{"formula": "OH/H-terminated Si(100)-(2×1) (one of each per dimer, all OH on the same side of the dimer row)", "case": "B atom (bonded to 3 C, and to O of the surface) of intact adsorbed BMe3, at a coverage of 0.85/nm²", "xc": "HSE06 ΔSCF on r²SCAN+rVV10 geometries", "remark": "its lab check passed, but had no case like this; the surface is metastable, as it has a lower form", "B 1s binding energy (referenced to the vacuum level of the adsorbate-free surface, calibrated to one measured line) [eV]": 193.38}
{"formula": "pristine β-Ga₂O₃(010)", "case": "B atom (in B2H5; bonded to 3 H and B, and to O of the surface) of reacted B2H6 (split into B2H5 (on O) and H (on Ga)), at a coverage of 0.73/nm²", "xc": "PBEsol ΔSCF on r²SCAN+rVV10 geometries", "remark": "its lab check passed, but had no case like this; the surface is metastable, as it has a lower form; other products may be lower", "B 1s binding energy (referenced to the vacuum level of the adsorbate-free surface, calibrated to one measured line) [eV]": 197.46}
{"formula": "non-crystalline Si₂N₂O with 1.7 NH₂, 3.4 OH and 3.4 NH terminations per nm²", "case": "B atom (bonded to 3 Cl, and to O of the surface) of intact adsorbed BCl3, at a coverage of 0.85/nm²", "xc": "HSE06 ΔSCF on r²SCAN+rVV10 geometries", "remark": "its lab check passed, but had no case like this; one small patch, and a learned potential made the glass; the surface is metastable, as it has a lower form; a bond of the surface opens", "B 1s binding energy (referenced to the vacuum level of the adsorbate-free surface, calibrated to one measured line) [eV]": 197.10}
{"formula": "SiO2 on Si0.75Ge0.25(110) strained to Si", "case": "added B atom (bonded to 2 O at 1.36 Å and 1 Si at 2.07 Å; 1.1 Å into the amorphous SiO2 from the interface) at a Si dangling bond (backed by two O and one Si) with B in place of the Si (charge 0; 1.1 Å into the amorphous SiO2 from the interface) in a stack", "xc": "r²SCAN ΔSCF on HSE06 geometries", "remark": "atoms' shifts narrowly missed their lab check; one small model of the interface", "B 1s BE referenced to the Si₀.₇₅Ge₀.₂₅ VBM (calibrated to a single experimental peak) [eV]": 191.38}
{"formula": "fluorinated monoclinic HfO₂(001) with 7.6 × 10¹⁴ bridging F atoms/cm²", "case": "B atom (bonded to 3 Cl, and to O of the surface) of intact adsorbed BCl3, at a coverage of 0.95/nm²", "xc": "PBEsol ΔSCF on r²SCAN+rVV10 geometries", "remark": "its lab check passed, but had no case like this; one of several forms of this termination; the surface is metastable, as it has a lower form; partly dissociated, with a bond stretched by over 18%", "B 1s binding energy (referenced to the vacuum level of the adsorbate-free surface, calibrated to one measured line) [eV]": 198.19}
{"formula": "bare Cu(111)", "case": "B atom (in BI; bonded to I, and to 3 Cu of the surface) of reacted BI3 (split into BI (on Cu) and 2 × I (on Cu)), coverage 1.14 per nm²", "xc": "PBEsol ΔSCF on r²SCAN+rVV10 geometries", "remark": "its lab check passed, but had no case like this; other products may be lower", "B 1s binding energy (referenced to the Fermi level, calibrated to one measured line) [eV]": 189.44}